DFT results

HSE06 + Boltzmann transport with a constant mean free path predicts that Zr9Ni11 (I4/m, No. 87) (r²SCAN geometry) (remark: not checked against measurements) has a [ρ(B) − ρ(0)]/ρ(0) (orbital, B ⊥ J, mean of three axes, Bλ = 100 T nm) of 4.8 %, a [ρ(B) − ρ(0)]/ρ(0) (orbital, B ⊥ J, mean of three axes, Bλ = 1000 T nm) of 120 %, a longitudinal orbital MR (three-axis average, field × mean free path = 100 T nm) of 2.4 % and a longitudinal orbital MR (three-axis average, field × mean free path = 1000 T nm) of 31 %. r2SCAN + SOC + Boltzmann transport with a constant mean free path gives TiNiSi-type YPdAl (DFT-r2SCAN optimised structure, b0 < a0 < c0) (remark: not checked against measurements) a [ρ(B) − ρ(0)]/ρ(0) (orbital, B ⊥ J, mean of three axes, Bλ = 100 T nm) of 3.0 %, a [ρ(B) − ρ(0)]/ρ(0) (orbital, B ⊥ J, mean of three axes, Bλ = 1000 T nm) of 49 %, a longitudinal orbital MR (three-axis average, field × mean free path = 100 T nm) of 0.68 % and a longitudinal orbital MR (three-axis average, field × mean free path = 1000 T nm) of 10 %. LAK + Boltzmann transport with a constant mean free path gives Y2Ru3Ge5 (Ibam, No. 72) (geometry optimized at the r²SCAN level, axis convention c < a < b) (remark: not checked against measurements) a [ρ(B) − ρ(0)]/ρ(0) (orbital, B ⊥ J, mean of three axes, Bλ = 100 T nm) of 7.7 %, a [ρ(B) − ρ(0)]/ρ(0) (orbital, B ⊥ J, mean of three axes, Bλ = 1000 T nm) of 160 %, a longitudinal orbital MR (three-axis average, field × mean free path = 100 T nm) of 3.3 % and a longitudinal orbital MR (three-axis average, field × mean free path = 1000 T nm) of 30 %. LAK + Boltzmann transport with a constant mean free path gives Sc3GaC (Pm-3m, No. 221) (r²SCAN geometry) (remark: not checked against measurements; its Fermi surface is small, so slight doping could change this greatly) a [ρ(B) − ρ(0)]/ρ(0) (orbital, B ⊥ J, mean of three axes, Bλ = 100 T nm) of 5.1 %, a [ρ(B) − ρ(0)]/ρ(0) (orbital, B ⊥ J, mean of three axes, Bλ = 1000 T nm) of 190 %, a longitudinal orbital MR (three-axis average, field × mean free path = 100 T nm) of 1.2 % and a longitudinal orbital MR (three-axis average, field × mean free path = 1000 T nm) of 12 %. PBEsol + Boltzmann transport with a constant mean free path predicts that o-ZrRuP (DFT-r2SCAN optimised structure, b0 < a0 < c0) (remark: not checked against measurements) has a [ρ(B) − ρ(0)]/ρ(0) (orbital, B ⊥ J, mean of three axes, Bλ = 100 T nm) of 0.90 %, a [ρ(B) − ρ(0)]/ρ(0) (orbital, B ⊥ J, mean of three axes, Bλ = 1000 T nm) of 32 %, a longitudinal orbital MR (three-axis average, field × mean free path = 100 T nm) of 0.57 % and a longitudinal orbital MR (three-axis average, field × mean free path = 1000 T nm) of 19 %. r2SCAN + Boltzmann transport with a constant mean free path gives RbAu5 (P6/mmm) (r2SCAN structure) (remark: not checked against measurements) a [ρ(B) − ρ(0)]/ρ(0) (orbital, B ⊥ J, mean of three axes, Bλ = 100 T nm) of 2.5 %, a [ρ(B) − ρ(0)]/ρ(0) (orbital, B ⊥ J, mean of three axes, Bλ = 1000 T nm) of 53 %, a longitudinal orbital MR (three-axis average, field × mean free path = 100 T nm) of 1.2 % and a longitudinal orbital MR (three-axis average, field × mean free path = 1000 T nm) of 21 %. PBEsol + Boltzmann transport with a constant mean free path predicts that Cu2HfIn (Fm-3m, No. 225) (r²SCAN geometry) (remark: not checked against measurements) has a [ρ(B) − ρ(0)]/ρ(0) (orbital, B ⊥ J, mean of three axes, Bλ = 100 T nm) of 0.23 %, a [ρ(B) − ρ(0)]/ρ(0) (orbital, B ⊥ J, mean of three axes, Bλ = 1000 T nm) of 11 %, a longitudinal orbital MR (three-axis average, field × mean free path = 100 T nm) of 0.29 % and a longitudinal orbital MR (three-axis average, field × mean free path = 1000 T nm) of 13 %. LAK + Boltzmann transport with a constant mean free path gives LuNi2Al3 (P6/mmm) (r2SCAN structure) (remark: not checked against measurements) a [ρ(B) − ρ(0)]/ρ(0) (orbital, B ⊥ J, mean of three axes, Bλ = 100 T nm) of 5.3 %, a [ρ(B) − ρ(0)]/ρ(0) (orbital, B ⊥ J, mean of three axes, Bλ = 1000 T nm) of 100 %, a longitudinal orbital MR (three-axis average, field × mean free path = 100 T nm) of 2.3 % and a longitudinal orbital MR (three-axis average, field × mean free path = 1000 T nm) of 29 %. PBEsol + Boltzmann transport with a constant mean free path gives Li8Pb3 (R-3m, No. 166) (r²SCAN geometry) (remark: not checked against measurements) a [ρ(B) − ρ(0)]/ρ(0) (orbital, B ⊥ J, mean of three axes, Bλ = 100 T nm) of 2.1 %, a [ρ(B) − ρ(0)]/ρ(0) (orbital, B ⊥ J, mean of three axes, Bλ = 1000 T nm) of 54 %, a longitudinal orbital MR (three-axis average, field × mean free path = 100 T nm) of 0.70 % and a longitudinal orbital MR (three-axis average, field × mean free path = 1000 T nm) of 24 %. r2SCAN + Boltzmann transport with a constant mean free path gives Rh2B (Pnma, No. 62) (DFT-r2SCAN optimised structure, b0 < a0 < c0) (remark: not checked against measurements) a [ρ(B) − ρ(0)]/ρ(0) (orbital, B ⊥ J, mean of three axes, Bλ = 100 T nm) of 2.6 %, a [ρ(B) − ρ(0)]/ρ(0) (orbital, B ⊥ J, mean of three axes, Bλ = 1000 T nm) of 53 %, a longitudinal orbital MR (three-axis average, field × mean free path = 100 T nm) of 1.2 % and a longitudinal orbital MR (three-axis average, field × mean free path = 1000 T nm) of 18 %. r2SCAN + Boltzmann transport with a constant mean free path gives L12 NbZn3 (r²SCAN geometry) (remark: not checked against measurements) a [ρ(B) − ρ(0)]/ρ(0) (orbital, B ⊥ J, mean of three axes, Bλ = 100 T nm) of 0.63 %, a [ρ(B) − ρ(0)]/ρ(0) (orbital, B ⊥ J, mean of three axes, Bλ = 1000 T nm) of 22 %, a longitudinal orbital MR (three-axis average, field × mean free path = 100 T nm) of 0.21 % and a longitudinal orbital MR (three-axis average, field × mean free path = 1000 T nm) of 5.0 %. r2SCAN + Boltzmann transport with a constant mean free path predicts that Hf3Cu4Si2 (P-62m, No. 189) (r²SCAN geometry) (remark: not checked against measurements) has a [ρ(B) − ρ(0)]/ρ(0) (orbital, B ⊥ J, mean of three axes, Bλ = 100 T nm) of 2.4 %, a [ρ(B) − ρ(0)]/ρ(0) (orbital, B ⊥ J, mean of three axes, Bλ = 1000 T nm) of 60 %, a longitudinal orbital MR (three-axis average, field × mean free path = 100 T nm) of 0.86 % and a longitudinal orbital MR (three-axis average, field × mean free path = 1000 T nm) of 15 %. r2SCAN + SOC + Boltzmann transport with a constant mean free path predicts that LaNiSi2 (Cmcm, No. 63) (geometry optimized at the r²SCAN level, axis convention c < a < b) (remark: not checked against measurements) has a [ρ(B) − ρ(0)]/ρ(0) (orbital, B ⊥ J, mean of three axes, Bλ = 100 T nm) of 2.0 %, a [ρ(B) − ρ(0)]/ρ(0) (orbital, B ⊥ J, mean of three axes, Bλ = 1000 T nm) of 44 %, a longitudinal orbital MR (three-axis average, field × mean free path = 100 T nm) of 0.84 % and a longitudinal orbital MR (three-axis average, field × mean free path = 1000 T nm) of 16 %. r2SCAN + Boltzmann transport with a constant mean free path predicts that Sc2Pt (Pnma) (r2SCAN structure, axes b < a < c) (remark: not checked against measurements) has a [ρ(B) − ρ(0)]/ρ(0) (orbital, B ⊥ J, mean of three axes, Bλ = 100 T nm) of 2.7 %, a [ρ(B) − ρ(0)]/ρ(0) (orbital, B ⊥ J, mean of three axes, Bλ = 1000 T nm) of 60 %, a longitudinal orbital MR (three-axis average, field × mean free path = 100 T nm) of 1.0 % and a longitudinal orbital MR (three-axis average, field × mean free path = 1000 T nm) of 17 %. PBEsol + Boltzmann transport with a constant mean free path gives RhBi2 (P21/c, No. 14) (DFT-r2SCAN optimised structure, b0 < a0 < c0) (remark: not checked against measurements) a [ρ(B) − ρ(0)]/ρ(0) (orbital, B ⊥ J, mean of three axes, Bλ = 100 T nm) of 3.2 %, a [ρ(B) − ρ(0)]/ρ(0) (orbital, B ⊥ J, mean of three axes, Bλ = 1000 T nm) of 110 %, a longitudinal orbital MR (three-axis average, field × mean free path = 100 T nm) of 1.6 % and a longitudinal orbital MR (three-axis average, field × mean free path = 1000 T nm) of 24 %. LAK + Boltzmann transport with a constant mean free path predicts that BaTl2 (P63/mmc, No. 194) (r²SCAN geometry) (remark: not checked against measurements) has a [ρ(B) − ρ(0)]/ρ(0) (orbital, B ⊥ J, mean of three axes, Bλ = 100 T nm) of 6.2 %, a [ρ(B) − ρ(0)]/ρ(0) (orbital, B ⊥ J, mean of three axes, Bλ = 1000 T nm) of 130 %, a longitudinal orbital MR (three-axis average, field × mean free path = 100 T nm) of 2.1 % and a longitudinal orbital MR (three-axis average, field × mean free path = 1000 T nm) of 19 %.